{"formula": "Zr3Mn3Ir3SiGe2", "sg": "Imm2", "xc": "PBEsol", "ΔHf [eV/atom]": -0.48}
{"formula": "Zr-Ta-Ru compound ZrTa₅Ru₆", "sg": "P2/m, #10", "xc": "r²SCAN", "ΔHf [eV/atom]": -0.42}
{"formula": "Zn₂CaCs₂Se₂S₂", "sg": "C2/m, #12", "xc": "vdW-DF-C09", "ΔHf [eV/atom]": -1.47}
{"formula": "Ce₄TeSe₃F₄", "sg": "I4mm, #107", "xc": "PBEsol", "ΔHf [eV/atom]": -2.67}
{"formula": "Zn₂Cd₃Se₂Te₃", "sg": "Imm2, #44", "xc": "PET-OMat-S (machine-learned potential)", "ΔHf [eV/atom]": -0.52}
{"formula": "In₂Al₄N₅As", "sg": "P1, #1", "xc": "WC", "remark": "doubtful: it includes the strain energy of another functional's geometry", "ΔHf [eV/atom]": -0.87}
{"formula": "cesium rubidium calcium hydride (CsRbCaH₄)", "sg": "Cmcm, #63", "xc": "WC", "remark": "doubtful: it includes the strain energy of another functional's geometry", "ΔHf [eV/atom]": -0.36}
{"formula": "CuAsO₄", "sg": "C2/c, #15", "xc": "r²SCAN", "ΔHf [eV/atom]": -0.96}
{"formula": "double perovskite ReLa₂LiO₆", "xc": "SevenNet-l3i5 (machine-learned potential)", "ΔHf [eV/atom]": -2.62}
{"formula": "Ag-Cu compound Ag₄Cu₅", "sg": "C2/m, #12", "xc": "r²SCAN", "ΔHf [eV/atom]": 0.07}
{"formula": "Sr2Cu", "sg": "I4/mmm", "xc": "r²SCAN", "ΔHf [eV/atom]": 0.06}
{"formula": "Al₄GaP₂As₃", "sg": "I4̄m2, #119", "xc": "HSE06", "ΔHf [eV/atom]": -0.62}
{"formula": "zirconium titanium nitride (Zr₃Ti₄N₇)", "sg": "R3̄m, #166", "xc": "r²SCAN", "ΔHf [eV/atom]": -1.90}
{"formula": "Pb₂AcNaSeS₃", "sg": "Imm2, #44", "xc": "HSE06", "ΔHf [eV/atom]": -1.25}
{"formula": "molybdenum oxide (MoO₂)", "sg": "Fm3̄m, #225", "xc": "PBEsol", "ΔHf [eV/atom]": -1.73, "experiment": "MoO2 (P21/c): formation enthalpy -139.5 kcal/mol, or -2.016 eV/atom (298 K)"}
{"formula": "Mg4Zn3O7", "sg": "I4/mmm", "xc": "PBEsol", "ΔHf [eV/atom]": -2.16}
{"formula": "lead gallium fluoride (PbGaF₅)", "sg": "C2/c, #15", "xc": "SevenNet-0 (machine-learned potential)", "ΔHf [eV/atom]": -2.51}
{"formula": "Al₂La₈Sb₂SeS₃", "sg": "C2/m, #12", "xc": "r²SCAN", "ΔHf [eV/atom]": -1.58}
{"formula": "lanthanum manganese gold nitride (La₂MnAuN)", "sg": "P4/mmm, #123", "xc": "r²SCAN", "ΔHf [eV/atom]": -0.91}
{"formula": "YbPdIr", "sg": "Imma", "xc": "r2SCAN-L", "ΔHf [eV/atom]": -0.77}
{"formula": "Ba-Ir-Ni-Cu compound BaIrNiCu", "sg": "R3m, #160", "xc": "PBEsol", "ΔHf [eV/atom]": -0.06}
{"formula": "SnGeC₄Si₂", "sg": "I4̄, #82", "xc": "revTPSS", "remark": "doubtful: it includes the strain energy of another functional's geometry", "ΔHf [eV/atom]": 0.09}
{"formula": "B₄P₂AsSb", "sg": "R3m, #160", "xc": "LDA", "remark": "doubtful: it includes the strain energy of another functional's geometry", "ΔHf [eV/atom]": -0.04}
{"formula": "hafnium platinum germanide (HfPtGe)", "sg": "Pnma, #62", "xc": "r²SCAN", "ΔHf [eV/atom]": -0.96}
{"formula": "indium gallium selenide (InGaSe₂)", "sg": "P1̄, #2", "xc": "WC", "remark": "doubtful: it includes the strain energy of another functional's geometry", "ΔHf [eV/atom]": -0.49}
{"formula": "Cu₂Ag₂EuSrGe₄", "sg": "C222, #21", "xc": "MACE-MPA-0 (machine-learned potential)", "ΔHf [eV/atom]": -0.35}
{"formula": "magnesium tantalum vanadium oxide (MgTaVO₆)", "sg": "Cm, #8", "xc": "mBEEF", "ΔHf [eV/atom]": -2.83}
{"formula": "HfNbTi2C4", "sg": "Cm", "xc": "SevenNet-0 (machine-learned potential)", "ΔHf [eV/atom]": -0.85}
{"formula": "Y-Zr-Ru compound YZr₄Ru₅", "sg": "P4/mmm, #123", "xc": "r²SCAN", "ΔHf [eV/atom]": -0.67}
{"formula": "Y₄CTe₂", "sg": "C2/m, #12", "xc": "vdW-DF-cx", "remark": "doubtful: it includes the strain energy of another functional's geometry", "ΔHf [eV/atom]": -1.02}
{"formula": "potassium rhodium selenide (KRhSe₂)", "sg": "R3m, #160", "xc": "r²SCAN", "ΔHf [eV/atom]": -0.87}
{"formula": "Rh-Pt compound RhPt", "sg": "R3̄m, #166", "xc": "PET-MAD-S 1.6 (machine-learned potential)", "ΔHf [eV/atom]": -0.04}